DFT results

Compound, Space group, Theory, Average hole effective mass [m_0]
Sc4C3, #220, "r²SCAN, averaged at 300 K, over all directions", 0.21
AlGaAg2O4, #164, "r²SCAN, averaged at 300 K, over all directions", 2.13
ZnHgCa2S4, #121, "r²SCAN, averaged at 300 K, over all directions", 2.40
wolframite-type ScNbO4, P2/c, "r²SCAN+rVV10, averaged at 300 K", 3.01